First-principles data

r²SCAN predicts that an In atom (bonded to 5 O; 3.09 Å from the defect) at interstitial H (charge +1; as a hydroxyl; nearest metals In at 2.7 Å, Zn at 2.8 Å, In at 2.8 Å, In at 3.1 Å and In at 3.1 Å) in melt-quenched amorphous InGaZnO4 (quench rate 270 K/ps) (remark: such values missed their lab check, which had only other elements; a learned potential made the glass; includes a lasting rearrangement of the glass) has a ¹¹⁵In C_Q of 315 MHz and an asymmetry parameter η of the electric field gradient tensor of 0.15.